First-principles data

Q: What does rSCAN give for RhCu2 (I4/mmm, No. 139) (remark: doubtful)?
A: The largest single-site spin moment (m_max) is 0.627 Bohr magnetons.

Task: estimate the DFT-HSE06 result for PbSiN2 (P3m1).
Answer: calculated electronic band gap 1.35 eV

Q: What does DFT-PBEsol give for CsNbF6 (R-3, No. 148) (-1% [0001] uniaxial strain) (remark: without LO-TO splitting)?
A: The highest-frequency Γ mode without LO–TO splitting is 657 cm-1.

Task: estimate the PET-OMat-S (machine-learned potential) result for Fe3Co2Pt (P4/mmm, No. 123) (remark: without LO-TO splitting).
Answer: highest-frequency Γ mode without LO–TO splitting 260 cm-1